{"formula": "tetragonal FeRh2Cd", "sg": "P4/mmm", "xc": "r²SCAN", "B_0 [GPa]": 178}
{"formula": "rhombohedral Gd2NiRu3", "sg": "R-3m", "xc": "r²SCAN", "B_0 [GPa]": 158}
{"formula": "hexagonal BaPb3", "sg": "P63/mmc", "xc": "r²SCAN", "B_0 [GPa]": 30}
{"formula": "orthorhombic W15RhC16", "sg": "Fmm2", "xc": "r²SCAN", "B_0 [GPa]": 396}
{"formula": "KGe3As3", "sg": "Pnma", "xc": "r²SCAN+rVV10", "B_0 [GPa]": 21}
{"formula": "chalcopyrite CuBSe2", "sg": "I-42d", "xc": "GGA-PBEsol", "B_0 [GPa]": 102}
{"formula": "triclinic RuTe8S7O32", "sg": "P1", "xc": "r²SCAN", "B_0 [GPa]": 23}
{"formula": "K3YF6", "sg": "P21/c", "xc": "r²SCAN", "B_0 [GPa]": 35}
{"formula": "tetragonal Fe31Pd32P", "sg": "I4/mmm", "xc": "r²SCAN", "B_0 [GPa]": 176}
{"formula": "rhombohedral Bi2MgMnO6", "sg": "R3", "xc": "r²SCAN", "B_0 [GPa]": 115}
{"formula": "tetragonal Hf3Tc2Pt", "sg": "P4/mmm", "xc": "r²SCAN", "B_0 [GPa]": 197}
{"formula": "monoclinic Sr4FeO6", "sg": "C2/c", "xc": "r²SCAN", "B_0 [GPa]": 97}